Calculated properties

With DFT-HSE06, we obtain for a neutral missing Zn atom (V_Zn) (site 3 of 4) in Mg₃IrZn₈ in No. 156 (36-atom cell, from the pure elements) (remark: doubtful: it includes the strain energy of another functional's geometry) an E_form of 0.09 eV.
With rVV10, we obtain for a neutral N interstitial in 1T-PtSe2 in P-3m1 (27-atom cell, Se-rich) an E_form of 2.87 eV.
With DFT-HSE06, we obtain for a neutral missing Zr atom (V_Zr) in Zr₄As₃ in No. 220 (28-atom cell, Zr-rich) (remark: doubtful: it includes the strain energy of another functional's geometry) an E_form of 1.70 eV.
With r²SCAN+D3(BJ), we obtain for a neutral Se vacancy (site 4 of 8) in Ta3WSe8 in Cm (36-atom cell, from the pure elements) an E_form of 2.55 eV.
With DFT-r2SCAN, we obtain for a neutral missing La atom (V_La) in LaNbO₄ in No. 4 (24-atom cell, from the pure elements) an E_form of 14.44 eV.
With DFT-r2SCAN, we obtain for a neutral N vacancy (site 2 of 6) in HfZrTi4N6 in P3m1 (48-atom cell, from the pure elements) (remark: doubtful) an E_form of 3.27 eV.
Calculations on a neutral Cu-on-Rh antisite defect (Cu_Rh) (8-fold site) in Rh₃CuAl₂ in No. 123 (24-atom cell, from the pure elements) with vdW-DF-cx (remark: doubtful: it includes the strain energy of another functional's geometry) yield an E_form of 0.38 eV.
With DFT-HSE06, we obtain for a neutral missing Ge atom (V_Ge) (next to 2 S, 3 Se and 1 Te) in Ge₃SSeTe in No. 1 (36-atom cell, from the pure elements) (remark: doubtful: it includes the strain energy of another functional's geometry) an E_form of 0.39 eV.
Calculations on a neutral missing Na atom (V_Na) (site 1 of 4) in Na₄TiO₄ in No. 2 (36-atom cell, from the pure elements) with r²SCAN+rVV10 (remark: doubtful: it includes the strain energy of another functional's geometry) yield an E_form of 4.39 eV.
Calculations on a neutral missing W atom (V_W) in TaWMo₅ in No. 107 (35-atom cell, from the pure elements) with DFT-HSE06 (remark: doubtful: it includes the strain energy of another functional's geometry) yield an E_form of 4.76 eV.
With DFT-r2SCAN, we obtain for a neutral Li interstitial in La2ZrO5 in Cmcm (32-atom cell, from the pure elements) an E_form of 0.26 eV.
Calculations on neutral interstitial H (Hᵢ) in CdHgZnS₃ in No. 25 (24-atom cell, from the pure elements) with DFT (LDA) yield an E_form of 1.21 eV.
With PET-OMAD-S (machine-learned potential), we obtain for a neutral Mg-on-Zn antisite in Mg4Cu5Zn in P4/mmm (40-atom cell, from the pure elements) an E_form of 0.13 eV.
Calculations on a neutral missing Fe atom (V_Fe) (site 4 of 4) in NbFe₈Al₃ in No. 156 (36-atom cell, from the pure elements) with DFT-PBEsol yield an E_form of 1.55 eV.
With optPBE-vdW, we obtain for a neutral missing Ge atom (V_Ge) in Sc₆Ge₂PS₃ in No. 12 (36-atom cell, from the pure elements) (remark: doubtful: it includes the strain energy of another functional's geometry) an E_form of 1.98 eV.
With DFT-r2SCAN, we obtain for a neutral Pd-on-Ag antisite (site 3 of 3) in Pd3Ag5 in Cmmm (32-atom cell, Ag-rich) an E_form of 0.21 eV.